Calculated properties

According to PBEsol, TaRu₄ [I4/m] has an energy of formation of -0.07 eV/atom. At the r²SCAN+D3(BJ)-ATM level, Nb₂WVS₈ [Pmm2] shows an energy of formation of -1.16 eV/atom. At the PET-OMat-S (machine-learned potential) level, MoCu₃S₄ [P-43m] shows an energy of formation of -0.42 eV/atom. According to mBEEF, WTa₃Co₇Cu [P3m1] (remark: doubtful: it includes the strain energy of another functional's geometry) has an energy of formation of -0.06 eV/atom. At the vdW-DF-C09 level, Sc₄In₃N₇ [I4/mmm] (I4/mmm order with 19% unlike pairs) (remark: doubtful: it includes the strain energy of another functional's geometry) shows an energy of formation of -1.44 eV/atom. According to r2SCAN, Sr3CaZn4O8 [Pm] has an energy of formation of -2.36 eV/atom. According to MACE-MPA-0 (machine-learned potential), ScAgO₂ [P3m1] has an energy of formation of -2.33 eV/atom. At the BLYP level, VMoCo₈ [P4/m] (remark: doubtful: it includes the strain energy of another functional's geometry) shows an energy of formation of 0.00 eV/atom. At the r²SCAN-L level, RbAg₂AuS₂ [C2/m] (C2/m order with 33% unlike pairs) (remark: doubtful: it includes the strain energy of another functional's geometry) shows an energy of formation of -0.51 eV/atom. According to WC, FeCoNi₂B₄ [Pm] (remark: doubtful: it includes the strain energy of another functional's geometry) has an energy of formation of -0.37 eV/atom. At the r2SCAN level, PdGe₄ [Ccce] shows an energy of formation of 0.07 eV/atom. According to HSE06, CsHgZnSe₂ [Cmme] has an energy of formation of -0.68 eV/atom. According to RPA@PBEsol, VMnFeIn [F-43m] (remark: doubtful: it includes the strain energy of another functional's geometry) has an energy of formation of 0.08 eV/atom. At the WC level, Hf₈Cr [I4/mmm] (remark: doubtful: it includes the strain energy of another functional's geometry) shows an energy of formation of 0.19 eV/atom. At the r2SCAN level, MgSnTe₂ [P4/nmm] shows an energy of formation of -0.60 eV/atom. According to PET-MAD-S 1.6 (machine-learned potential), Ta2Cd [Fmmm] has an energy of formation of 0.09 eV/atom. At the PBEsol level, TiTa₃Co₇Cu [P3m1] shows an energy of formation of -0.22 eV/atom. At the PBEsol level, Ga3B3As4Bi2 [P3m1] shows an energy of formation of 0.28 eV/atom. At the r2SCAN level, Ba₅P₄ [Cmce] shows an energy of formation of -1.26 eV/atom. According to PET-OMat-S (machine-learned potential), RbLaAs [Imm2] has an energy of formation of -0.45 eV/atom. According to r²SCAN+D3(BJ), SnMo₃S₇Te [P3m1] has an energy of formation of -0.67 eV/atom. According to RPA@PBEsol, FeIrPdMn [I-4m2] (remark: doubtful: it includes the strain energy of another functional's geometry) has an energy of formation of -0.19 eV/atom. At the SevenNet-l3i5 (machine-learned potential) level, Zr₆CoSe₂ [P-62m] shows an energy of formation of -0.71 eV/atom. According to r²SCAN+rVV10, RuW₃Ni₂Co₂Al₈ [Fmmm] has an energy of formation of -0.28 eV/atom. According to r²SCAN+SOC, VWB4 [Pmmm] has an energy of formation of -0.41 eV/atom. According to vdW-DF-C09, C₂INO [P-1] (remark: doubtful: it includes the strain energy of another functional's geometry) has an energy of formation of 0.14 eV/atom. At the LDA level, ThSi2-type yttrium disilicide [I4₁/amd] (remark: doubtful: it includes the strain energy of another functional's geometry) shows an energy of formation of -0.62 eV/atom. At the r²SCAN+rVV10 level, CaPbSn₂O₆ [Pmm2] (remark: doubtful: it includes the strain energy of another functional's geometry) shows an energy of formation of -2.06 eV/atom. According to MS2, RbScSSe [R3m] has an energy of formation of -1.82 eV/atom. At the LDA level, AgS2TaO7 [Cmcm] (remark: doubtful: it includes the strain energy of another functional's geometry) shows an energy of formation of -1.79 eV/atom. At the PBEsol level, NaSr2Pb2B3N6 [Fmmm] shows an energy of formation of -0.61 eV/atom. At the PET-OMat-S (machine-learned potential) level, Sr₄PdAg₃ [R-3m] shows an energy of formation of -0.36 eV/atom.